{"formula": "V_O + 2 H near the a-Hf₀.₅Zr₀.₅O₂/a-SiO₂ interface", "case": "1.2 Å into the a-Hf₀.₅Zr₀.₅O₂ from interface 1", "xc": "DFT-r2SCAN", "remark": "one site in one model; a nearby site is lower; a lower state of another sort isn't counted; a lower structure may be missing; not checked against measurements", "binding energy (positive if bound) relative to 2 separate atoms of interstitial H 4.5 Å into the amorphous Hf0.5Zr0.5O2 (Fermi level at mid-gap of amorphous Hf0.5Zr0.5O2) [eV]": -0.93}
{"formula": "metathesis reaction Mo(CH₂CHCH₂)₄ + Si₂H₆ → MoH(CH₂CHCH₂)₃ + CH₂CHCH₂SiH₂SiH₃ in the gas phase", "xc": "r²SCAN-D4//ωB97X-D3(BJ)", "remark": "not checked against measurements; part of the path wasn't followed, so the barrier may be higher", "activation enthalpy at 298 K (from separated reactants, singlet path) [kJ/mol]": 124.2}
{"formula": "monoclinic HfO2", "sg": "P21/c", "case": "S on O's site next to S on O's site, charge +2, on the O site with 3 Hf at 2.04 to 2.14 Å, atom: S with 1 S at 2.07 Å, 4 Hf at 2.42 to 3.21 Å and 2 O at 2.63 to 2.67 Å, part of the defect", "xc": "PBEsol ΔSCF on r²SCAN geometries", "remark": "such values missed their lab check, which had only other elements", "core-level S 2p binding-energy shift (relative to S on O's site at charge 0) [eV]": 2.48}
{"formula": "Si dangling bond back-bonded to two N and one O near the Si₄O₅N₂/Si(001) interface", "case": "1.9 Å into the amorphous Si4O5N2 from interface 1, total charge 0, reaction: Si• + H2S → Si-SH + H", "xc": "DFT-HSE06", "remark": "one path at one site in one model; not checked against measurements", "forward barrier [eV]": 0.64, "reverse barrier [eV]": 0.03, "reaction energy (final less initial state) [eV]": 0.61}